DFT results

crystal & system & functional & remark & log10 of the net rate per site in s⁻¹, ignoring competing reactions (150 °C) & log10 of the net rate per site in s⁻¹, ignoring competing reactions (250 °C) & log10 of the net rate per site in s⁻¹, ignoring competing reactions (350 °C) & log10 of the net rate per site in s⁻¹, ignoring competing reactions (450 °C) \\
\hline
methyl-functionalized amorphous SiO$_{2}$ (model of SiOCH) with 2.8 Si-CH$_{3}$/nm² and 1.4 OH/nm² & reaction OH* + benzotriazole → C6H4N3* + H2O, 1.45 nm² slab cell, gas phase at 10 Pa & transition-state theory on r2SCAN+rVV10 & this method missed its lab check on sticking probabilities; one patch of a glass that a learned potential made; the slab may have a lower form & -7.4 & -6.4 & -5.6 & -5.1 \\